Simulation summary

[r2SCAN] monoclinic Cd3Cu3TeS3Se2 (#8): average volume per atom = 23.3 A^3/atom